Computed values

LaRu12B6 (space group R-3m); r2SCAN meta-GGA; density of electronic states g(E) within roughly 0.4 eV on either side of the Fermi level 0.711 states/eV per atom; Voigt–Reuss–Hill shear modulus 108.8 GPa; modulus of elasticity (Hill average) 286.5 GPa; elastic tensor component C11 407.2 GPa; elastic tensor component C12 195.8 GPa; elastic tensor component C13 182.4 GPa
C10H6Cl2AuI4N2 (space group P-1, triclinic), ε_biax = -3% in the (001) plane; r²SCAN+D3(BJ); density of electronic states g(E) within roughly 0.4 eV on either side of the Fermi level 0.112 states/eV per atom; strain energy 1.566 meV/atom; average in-plane stress (tensile positive) -0.464 GPa